First-principles data

According to PBEsol, S substituting for Sc at the Σ5 (310)[001] symmetric tilt grain boundary in L12 Al₃Sc (0.95 solute atoms per nm²) (remark: not checked against measurements) has a segregation energy from the same sort of site in bulk Al3Sc (negative if bound) (most stable site) of -1.64 eV.